Computed values

Calculations on the band of the antisymmetric Si-O stretch of O bonded to two Si (one mode per cell) at the reacting site before the step O-SiMe3* + InMe3 → O-InMe2* + SiMe4 (earlier: SiMe3(NMe2) binds at O-H and loses NMe2 as HNMe2) on hydroxylated (101) face of α-cristobalite SiO$_2$ with 4.9 OH nm⁻² present as single silanols (in-plane cell area of 1.6 nm²) with PBEsol yield a mean bond distance of the stretching bonds of 1.637 angstrom.